Simulation summary

[DFT (r2SCAN)] Ir₃Ru(111) in I4/mmm: workfunction = 5.0 eV